Compound; Space group; Theory; ω_LO,max [1/cm]
HgCd2S3; Cmc2_1, #36; r2SCAN and r2SCAN+rVV10; 301
AgCu2VSe4; P-42m; DFT (r2SCAN); 344
Ag3CuF6; P2_1/c, #14; r2SCAN and HSE06; 484
RbHf2Br9; P2/c, #13; r2SCAN and r2SCAN+rVV10; 251
Y2Mo2O7; I4_1/a, #88; PBEsol+U; 687
Na3LiWO5; P-1, #2; DFT (r2SCAN); 839
SrS4O13; C2/c; DFT (r2SCAN); 1449
CuCd2GaTe4; I-42m, #121; r2SCAN and r2SCAN+rVV10; 206
HgCN2 (mercury(II) cyanamide); P2_1/c, #14; r2SCAN and r2SCAN+rVV10; 2204
MnC12N4H8Se2Cl2; P-1, #2; r2SCAN+rVV10 and HSE06; 3210
CaCoN3; C2/m, #12; r2SCAN and HSE06; 1972
NaY(PO4)F; C2/m, #12; DFT (r2SCAN); 1177